Calculated properties

When Se substituting for O (next to 1 W) in wolframite-type MgWO4 (P2/c) (1 in 16) is calculated with DFT (PBEsol), the substitution energy E_sub is 5.22 eV.